Simulation summary

Task: estimate the r2SCAN result for Cl segregated at the Σ3 (112)[1$\bar{1}$0] symmetric tilt grain boundary in fcc Rh (substituted for Rh where the boundary is most open, one solute atom per 0.71 nm² of grain boundary) (remark: this method missed its lab check).
Answer: E$_{seg}$ relative to a substitutional site in bulk Rh (negative if bound) -1.16 eV

Q: What does r2SCAN give for manganese at the coincidence-lattice interface of rhodium (111) with the oxygen-terminated (0001) face of α-quartz SiO$_{2}$ (solute on the most open Rh site, one per 0.81 nm², 13:4 cell match, 13.9° rotation, SiO$_{2}$ strain -1.5% and -1.5%) (remark: not checked against measurements; an idealized interface, with no sites tried inside the SiO2)?
A: The E$_{seg}$ relative to a substitutional site in bulk Rh (negative if bound) is -0.60 eV.

Q: What does r2SCAN give for interfacial Zn in the Rh(111)/Si$_{3}$N$_{4}$(0001) coincidence interface (beta polymorph of Si$_{3}$N$_{4}$) (solute replacing Rh, d = 1.1 Å from the interface plane, solute density 1/1.56 nm⁻², coincidence cell 25:3, twist 30°, ε(Si$_{3}$N$_{4}$) = 2%, 2%) (remark: not checked against measurements; an idealized interface, with no sites tried inside the Si3N4)?
A: The E$_{seg}$ relative to a substitutional site in bulk Rh (negative if bound) is -0.52 eV.

Q: What does r2SCAN give for Cl at the coincidence interface of Rh(111) with N-terminated wurtzite AlN(000-1) (substituting for Rh 2.7 Å from the interface plane, one solute atom per 0.75 nm², matched at 4:3 surface cells, rotated by 30°, AlN strained by -0.1% and -0.1%) (remark: not checked against measurements; an idealized interface, with no sites tried inside the AlN)?
A: The E$_{seg}$ relative to a substitutional site in bulk Rh (negative if bound) is -0.18 eV.

Q: What does PBEsol give for Mg at the Rh/TiN coincidence phase boundary with (111) planes facing each other and Ti-terminated TiN (Γ = 1/1.00 atoms/nm², 16:13 interface supercell, twisted by 13.9°, TiN lattice strained -0.4% and -0.4%) (remark: not checked against measurements; an idealized interface, with no sites tried inside the TiN)?
A: The E$_{seg}$ at the most favorable segregation site, relative to a substitutional site in bulk Rh (negative if bound) is -0.15 eV.